Calculations on Ni6Co6La6As11P (C222) with r2SCAN+rVV10 yield an average DOS within approximately ±0.4 eV of the Fermi level of 0.554 states/eV per atom.
With DFT-HSE06, we obtain for neutral antisite rhodium on the platinum sublattice in Pt2Rh4Sc2B (I4/mmm) (36-atom cell) an average DOS within approximately ±0.4 eV of the Fermi level of 0.524 states/eV per atom.
With HISS, we obtain for the (001) surface of Ta8Au (I4/mmm) (5.1 Å film) an electron work function of 3.73 eV.
Calculations on the Al3Pt2Rh (110) surface (P4/mmm) (10.3 Å film) with optB86b-vdW yield an electron work function of 5.02 eV.
Calculations on the ZnBeMgTe3 (11-20) surface (P3m1) (6.4 Å film) with DFT-HSE06 yield a mean nearest-neighbour distance of 2.528 Å, a film thickness measured between the outermost atomic centers of 4.889 Å and a smallest interatomic separation of 2.370 Å.
With MACE-MPA-0 (machine-learned potential), we obtain for neutral antisite selenium on the molybdenum sublattice in Cu3MoSe4 (P-43m) (32-atom cell, from the pure elements) a defect formation enthalpy ΔH_f of 3.79 eV.
With DFT-HSE06, we obtain for the (100) surface of Mg5In2Ga (I4/mmm) (6.7 Å film) a computed bandgap energy of 0.00 eV.
With DFT-r2SCAN, we obtain for the ZnCuAs (11-20) surface (P63mc) (4.1 Å film) a surface energy γ of 0.49 J/m2.
Calculations on antimony-site tin in ordered In0.5Al0.5P0.5Sb0.5 (Cc) (1 in 8) with TASK (remark: doubtful: the moment doesn't fit the electron count, so bands are partly filled on this k-mesh) yield a net magnetic moment of the simulation cell (spin only) of 0.833 μB and a maximum local spin moment of 0.131 μB.
Calculations on the (11-20) surface of KN3 (R-3m) (8.3 Å film) with SCAN+rVV10 yield an electron affinity χ of 0.75 eV.
Calculations on palladium-site lithium (next to 8 Pd and 4 Pt) in Pd3Pt2 (I4/mmm) (1 in 15) with SOGGA (remark: doubtful: it includes the strain energy of another functional's geometry) yield a substitution energy of -0.98 eV.
With HISS, we obtain for a neutral In vacancy in Ba2LuInSe5 (P21) (36-atom cell) (remark: doubtful) a computed maximum gap around the Fermi energy of 1.540 eV.
Calculations on the Ni2ZrSi2 (100) surface (I4/mmm) (11.2 Å film) with vdW-DF-cx yield an electron work function of 4.42 eV.
With DFT-PBEsol, we obtain for the Sn2Pd4La (101) surface (I4/mcm) (5.8 Å film) a surface energy γ of 1.20 J/m2.
With DFT-r2SCAN, we obtain for gold-site copper in Au2NiSc3 (P4/mmm) (1 in 8) an average DOS within approximately ±0.4 eV of the Fermi level of 0.687 states/eV per atom.
With r2SCAN+rVV10, we obtain for copper-site silver in delafossite CuYO2 (R-3m) (1 in 7) a substitution energy of 0.50 eV.
With PET-OMat-S (machine-learned potential), we obtain for NaCl-type gadolinium phosphide a formation enthalpy of -1.62 eV per atom.
With DFT-PBEsol, we obtain for Al3Cu6EuBa2 (C2/m) a bulk modulus of 57 GPa.
With DFT-r2SCAN, we obtain for the ordered Ba0.5Sr0.5 (10-10) surface (P-3m1) (7.4 Å film) an electron work function of 2.37 eV.
With r2SCAN+SOC, we obtain for zinc-site gold (6-fold site) in ZnCu2O4 (R3m) (1 in 4) a substitution energy of 3.54 eV.
Calculations on the NiPd2Sb6 (10-10) surface (P-31m) (22.9 Å film) with DFT-r2SCAN yield an electron work function of 4.69 eV.
Calculations on a neutral Cu vacancy (next to 8 Pt and 4 Ru) in RuPt4Cu2Al (P4/mmm) (32-atom cell, from the pure elements) with SOGGA (remark: doubtful: it includes the strain energy of another functional's geometry) yield a defect formation enthalpy ΔH_f of 1.83 eV.
With MN12-SX, we obtain for iridium-site silicon in IrNb3 (Pm-3n) (25% Si) an average DOS within approximately ±0.4 eV of the Fermi level of 0.605 states/eV per atom.
With rMS-RPBEl, we obtain for the (100) surface of AgAl (P4/mmm) (12.8 Å film) (remark: doubtful: it includes the strain energy of another functional's geometry) a surface energy γ of 0.94 J/m2.